Calculated properties

compound & symmetry & case & functional & remark & result \\
\hline
N occupying the oxygen site in a-InGaZnO$_{4}$ & - & where the host O had bonds of 1.89 Å to Ga, 2.02 Å to Zn and 2.18 Å to In & hybrid DFT (HSE06) & a learned potential made the glass; not checked against measurements, and a related check on crystals missed; the RPA puts such levels lower in energy; one site in one model & transition level below conduction band (+1/-1) 1.11 eV \\
decomposition of surface-bound CFO to surface-bound CF and oxygen adatom on Ru(0001) & - & - & RPBE//rev-vdW-DF2 & not checked against measurements & reaction energy (each species adsorbed separately) -0.73 eV \\
SiCl$_{4}$* on m-ZrO$_{2}$(001) fluorinated with 7.5 bridging F per nm² & - & molecular adsorption, coverage 0.93 nm⁻² & HSE06-D3//r2SCAN+rVV10 & not checked against measurements; at best metastable, as a reacted form is lower in r2SCAN+rVV10 & adsorption energy (negative if bound) -0.69 eV \\
amorphous SiO2 with 4.1 OH per nm² & - & reaction [C2H3O2]* + Mo(cht)(CO)3 → [C2H3O2]Mo(cht)(CO)2* + CO (Mo(cht)(CO)3 = tricarbonyl(cycloheptatriene)molybdenum) at a full inhibitor layer of acetic acid (bound by AcOH + OH* → C2H3O2* + H2O; 3.4 per nm²), 1.45 nm² cell & ωB97M-V//r2SCAN+rVV10 & not checked against measurements; one patch of a glass that a learned potential made; the slab has a lower form & reaction energy (from the separated reactants to the adsorbed products) 0.19 eV; reaction energy (from the separated reactants to the separated products) 0.45 eV \\
SiGe (F-43m) with C on 3.7% of the Si sites (8.7×10²⁰ cm⁻³) & - & ordered alloy, periodic array of neutral dopants, at the undoped r2SCAN lattice, no spin-orbit coupling & HSE06 on r2SCAN geometries & not checked against measurements & shift of the valence band edge on doping (aligned at the host's cores) -0.004 eV; spectral weight kept by the valence band edge 97 %; share of the valence band edge on C 1.4 %; shift of the conduction band edge on doping (aligned at the host's cores) -0.006 eV; spectral weight kept by the conduction band edge 85 %; share of the conduction band edge on C 4.5 % \\
SiI2OC(CH3)(CHC(CH3)(O)) adsorbed on Si-terminated NiSi2(111) & - & - & RPBE//rev-vdW-DF2 & the same calculation in rev-vdW-DF2 missed its lab check & formation energy (against CH4(g), H2O(g), SiH4(g), HI(g) and H2(g)) 4.30 eV \\
BN & F$\bar{4}$3m & P interstitial (P$_{i}$) & DD-RSH-CAM & a lower state may be missing; the guest may have taken a host atom's site; this method missed its lab check & transition level above valence band (+3/+1) 2.24 eV; transition level below conduction band (+3/+1) 4.30 eV; transition level above valence band (+1/0) 5.13 eV; transition level below conduction band (+1/0) 1.41 eV; transition level above valence band (0/-1) 6.01 eV; transition level below conduction band (0/-1) 0.53 eV \\
BH adsorbed on Mo(111) & - & - & rev-vdW-DF2 & this method missed its lab check & formation energy (against BH3(g) and H2(g)) -1.82 eV \\